Computed values

[r²SCAN-D4//ωB97X-D3(BJ)] gaseous SnH3(vinyl), name: trihydrido(vinyl)tin (remark: not checked against measurements; the ion is at best metastable): AEA = -0.27 eV, negative-ion vertical detachment energy = 0.97 eV
[PBE0-D3(BJ)//ωB97X-D3(BJ)] gaseous SnMe3(NSi2H6), name: (disilylamido)trimethyltin (remark: not checked against measurements; the ion is at best metastable): AEA = 0.02 eV, negative-ion vertical detachment energy = 1.80 eV
[PBE0-D3(BJ)//ωB97X-D3(BJ)] gaseous BMe(NEt2), name: (diethylamido)(methyl)boron (remark: not checked against measurements; more diffuse functions might bind the anion more; the ion is at best metastable): AEA = -0.25 eV, negative-ion vertical detachment energy = -0.02 eV
[PBE0-D3(BJ)//ωB97X-D3(BJ)] gaseous TiCpMe, name: (cyclopentadienyl)(methyl)titanium (remark: not checked against measurements; a ground state's spin is unsure; more diffuse functions might bind the anion more): AEA = 0.33 eV, negative-ion vertical detachment energy = 0.33 eV
[r²SCAN-D4//ωB97X-D3(BJ)] gaseous CrBr, name: chromium monobromide (remark: not checked against measurements; a ground state's spin is unsure): AEA = 1.30 eV, negative-ion vertical detachment energy = 1.50 eV
[ωB97M-V//ωB97X-D3(BJ)] gaseous OCH3, name: methoxy radical: AEA = 1.46 eV
[PBE0-D3(BJ)//ωB97X-D3(BJ)] gaseous Co(CO)(NO)(N2), name: carbonyl(dinitrogen)(nitrosyl)cobalt (remark: not checked against measurements; the double hybrid and the other functionals disagree): AEA = 1.50 eV, negative-ion vertical detachment energy = 1.78 eV
[B2GP-PLYP-D3(BJ)//ωB97X-D3(BJ)] gaseous NHiPr, name: isopropylaminyl radical: AEA = 0.69 eV
[ωB97M-V//ωB97X-D3(BJ)] gaseous HfCl(NEtMe), name: chloro(ethylmethylamido)hafnium (remark: not checked against measurements; the spin-orbit correction may lower a closed shell slightly too much): AEA = 0.49 eV
[PBE0-D3(BJ)//ωB97X-D3(BJ)] gaseous CF3CH2OH, name: 2,2,2-trifluoroethanol (remark: not checked against measurements; the ion is at best metastable): adiabatic EA with the anion optimized to a complex of weakly interacting fragments = -0.16 eV, VDE (fragmented anion, loosely held together) = 4.31 eV
[PBE0-D3(BJ)//ωB97X-D3(BJ)] gaseous Zr(OEt)4, name: tetraethoxozirconium (remark: not checked against measurements; the ion is at best metastable): AEA = -0.45 eV, negative-ion vertical detachment energy = 1.02 eV
[CCSD(T)//ωB97X-D3(BJ)] gaseous TeMe2, name: dimethyltellurium (remark: not checked against measurements; the ion is at best metastable): AEA = -0.44 eV, negative-ion vertical detachment energy = 0.29 eV
[r²SCAN-D4//ωB97X-D3(BJ)] gaseous Ru(EtCp)Me, name: (ethylcyclopentadienyl)(methyl)ruthenium (remark: not checked against measurements; a ground state's spin is unsure): AEA = 0.39 eV, negative-ion vertical detachment energy = 0.69 eV
[PBE0-D3(BJ)//ωB97X-D3(BJ)] gaseous Ta(O)H2, name: dihydridooxotantalum (remark: not checked against measurements; a ground state's spin is unsure): AEA = 1.23 eV, negative-ion vertical detachment energy = 1.49 eV
[ωB97M-V//ωB97X-D3(BJ)] gaseous WO(OH), name: hydroxooxotungsten (remark: not checked against measurements; a ground state's spin is unsure): AEA = 1.54 eV, negative-ion vertical detachment energy = 1.65 eV
[PBE0-D3(BJ)//ωB97X-D3(BJ)] gaseous Se(NHMe)2, name: bis(methylamido)selenium (remark: not checked against measurements; the ion is at best metastable): adiabatic EA with the anion optimized to a complex of weakly interacting fragments = -0.23 eV, VDE (fragmented anion, loosely held together) = 2.02 eV
[PBE0-D3(BJ)//ωB97X-D3(BJ)] gaseous RuMe2, name: dimethylruthenium (remark: not checked against measurements; a ground state's spin is unsure): AEA = 0.81 eV, negative-ion vertical detachment energy = 1.51 eV
[ωB97M-V//ωB97X-D3(BJ)] gaseous Sn(OiPr), name: isopropoxotin (remark: not checked against measurements): AEA = 0.92 eV
[r²SCAN-D4//ωB97X-D3(BJ)] gaseous NbO(NH2), name: amidooxoniobium (remark: not checked against measurements; a ground state's spin is unsure): AEA = 0.97 eV, negative-ion vertical detachment energy = 1.16 eV
[ωB97M-V//ωB97X-D3(BJ)] gaseous W(CO)3(SMe2), name: tricarbonyl(dimethyl sulfide)tungsten (remark: not checked against measurements): AEA = 1.20 eV
[r²SCAN-D4//ωB97X-D3(BJ)] gaseous Zn(Me-amd)2, name: bis(N,N'-dimethylacetamidinato)zinc (remark: not checked against measurements; the ion is at best metastable): adiabatic electron affinity EA_ad (anion undergoes rearrangement) = -0.28 eV, vertical detachment energy of the rearranged negative ion = 1.47 eV
[r²SCAN-D4//ωB97X-D3(BJ)] gaseous GaMe(PH3), name: methyl(phosphine)gallium (remark: not checked against measurements; a structure keeps a stray imaginary mode; more diffuse functions might bind the anion more; the ion is at best metastable): AEA = 0.25 eV, negative-ion vertical detachment energy = 0.33 eV
[CCSD(T)//ωB97X-D3(BJ)] gaseous CF3C≡CH, name: 3,3,3-trifluoropropyne (remark: the ion is at best metastable): AEA = -0.16 eV
[ωB97M-V//ωB97X-D3(BJ)] gaseous CH3CH2CH2CH2CH2CH2CH2CH2S (remark: not checked against measurements): AEA = 1.96 eV
[ωB97M-V//ωB97X-D3(BJ)] gaseous C3H3N2 (SMILES C1=CN=C[N]1) (remark: not checked against measurements): AEA = 2.52 eV
[ωB97M-V//ωB97X-D3(BJ)] gaseous SnMe(tBu), name: (tert-butyl)(methyl)tin (remark: not checked against measurements): AEA = 0.89 eV
[r²SCAN-D4//ωB97X-D3(BJ)] gaseous AlMe2(tBu), name: (tert-butyl)dimethylaluminium (remark: not checked against measurements; the ion is at best metastable): AEA = 0.26 eV, negative-ion vertical detachment energy = 0.94 eV
[B2GP-PLYP-D3(BJ)//ωB97X-D3(BJ)] gaseous WSF, name: fluorosulfidotungsten (remark: not checked against measurements; a ground state's spin is unsure): AEA = 2.01 eV, negative-ion vertical detachment energy = 2.12 eV
[PBE0-D3(BJ)//ωB97X-D3(BJ)] gaseous IrO2H2, name: dihydridodioxoiridium (remark: not checked against measurements; a ground state's spin is unsure): AEA = 1.81 eV, negative-ion vertical detachment energy = 2.49 eV
[ωB97M-V//ωB97X-D3(BJ)] gaseous Mg(NEt2), name: (diethylamido)magnesium (remark: not checked against measurements): AEA = 1.12 eV
[B2GP-PLYP-D3(BJ)//ωB97X-D3(BJ)] gaseous MoO(Me-amd), name: (N,N'-dimethylacetamidinato)oxomolybdenum (remark: not checked against measurements; a ground state's spin is unsure; spin-contaminated): AEA = 0.18 eV, negative-ion vertical detachment energy = 0.21 eV
[B2GP-PLYP-D3(BJ)//ωB97X-D3(BJ)] gaseous TaBr, name: tantalum monobromide (remark: not checked against measurements; a ground state's spin is unsure; spin-contaminated): AEA = 1.31 eV